r2SCAN predicts that NiAuSb2 (P-3m1) has a DOS at the Fermi level of 0.40 per eV per atom.
r2SCAN gives LaYSi (I4/mmm) a DOS at the Fermi level of 0.64 per eV per atom.
r2SCAN gives CaLa2Si6 (P6/mmm) a DOS at the Fermi level of 0.59 per eV per atom.
r2SCAN gives YMg2Pt9 (R-3m) a DOS at the Fermi level of 0.68 per eV per atom.
r2SCAN predicts that SrMg2Au2Zn2 (R-3m) has a DOS at the Fermi level of 0.44 per eV per atom.
r2SCAN+rVV10 predicts that SrCaSb2As2 (Pm) has a DOS at the Fermi level of 0.27 per eV per atom.
r2SCAN+rVV10 gives La3Y4Te8 (C2/m) a DOS at the Fermi level of 0.50 per eV per atom.
r2SCAN gives Sr3In3Sn (C2/m) a DOS at the Fermi level of 0.42 per eV per atom.
r2SCAN gives Zr3Ni2Ru (P4/mmm) a DOS at the Fermi level of 0.77 per eV per atom.
r2SCAN+rVV10 predicts that KMnP2Se7 (P1) has a DOS at the Fermi level of 0.094 per eV per atom.
r2SCAN predicts that Sc4NiPt2Ag (R-3m) has a DOS at the Fermi level of 0.59 per eV per atom.
r2SCAN predicts that YAl2Si2 (P-3m1) has a DOS at the Fermi level of 0.31 per eV per atom.
r2SCAN gives RhCuAl2 (P4/mmm) a DOS at the Fermi level of 0.33 per eV per atom.
r2SCAN gives Pt6InSb (P4/mmm) a DOS at the Fermi level of 0.35 per eV per atom.
r2SCAN predicts that InSn (P2_1/m) has a DOS at the Fermi level of 0.48 per eV per atom.
r2SCAN predicts that TiNbMo2 (P4/mmm) has a DOS at the Fermi level of 1.33 per eV per atom.
r2SCAN predicts that Ca3Mg3Zn2 (P-62m) has a DOS at the Fermi level of 0.70 per eV per atom.
r2SCAN predicts that GdYPt4Sn2 (P-6m2) has a DOS at the Fermi level of 0.43 per eV per atom.
r2SCAN+rVV10 predicts that KAg2HfCl8 (P-1) has a DOS at the Fermi level of 0.14 per eV per atom.
r2SCAN gives ScZrN2 (P4/mmm) a DOS at the Fermi level of 0.21 per eV per atom.
r2SCAN predicts that Y6CoIr (Pmc21) has a DOS at the Fermi level of 0.96 per eV per atom.
r2SCAN predicts that Sr4Cu (Pm-3m) has a DOS at the Fermi level of 0.78 per eV per atom.
r2SCAN gives Ba3Al2Ge4 (C2/m) a DOS at the Fermi level of 0.52 per eV per atom.
r2SCAN+rVV10 predicts that Sr4Pt (Cmce) has a DOS at the Fermi level of 0.64 per eV per atom.